Computed values

r2SCAN+rVV10 run on Sn3GeSe4 (Pmn21) finished: E_f = -0.36 eV atom⁻¹